{"formula": "HfO2", "sg": "Pca21", "case": "Si on Hf's site next to Ti on Hf's site, charge -3, spin 3/2, about C1 symmetry, nucleus: O with 1 Si at 1.70 Å and 2 Hf at 2.09 to 2.23 Å, 3.18 Å from the atom with the most spin", "xc": "PBEsol on HSE06 geometries", "remark": "a state with opposed spins is lower; the ground state is unsure; the electron may be partly the host's own; the sign means little, as η is near 1", "nuclear quadrupole coupling constant of ¹⁷O [MHz]": 3.28}